Computed values

r²SCAN predicts that a free-standing 3.1 nm thick (111) film of Cu (Fm-3m) (15 atomic layers, with 9 F atoms/nm² adsorbed in an ordered layer on the top face) has a perpendicular offset Δz of F above the highest-lying atom of the film of 1.33 angstrom and a minimum distance between adsorbed F and its nearest Cu neighbor of 1.95 angstrom.
r²SCAN gives a free-standing (110) slab, 0.67 nm thick, of cubic W (Im-3m) (3-atomic-layer slab, ordered F adsorption on the top side at a coverage of 7 × 10¹⁴ atoms/cm²) a perpendicular offset Δz of F above the highest-lying atom of the film of 1.58 angstrom and a minimum distance between adsorbed F and its nearest W neighbor of 2.13 angstrom.
r²SCAN gives a free-standing (111) slab, 1.15 nm thick, of cubic Al (Fm-3m) (5-atomic-layer slab, ordered F adsorption on the top side at a coverage of 7.3 × 10¹⁴ atoms/cm²) a perpendicular offset Δz of F above the highest-lying atom of the film of 1.25 angstrom and a minimum distance between adsorbed F and its nearest Al neighbor of 1.88 angstrom.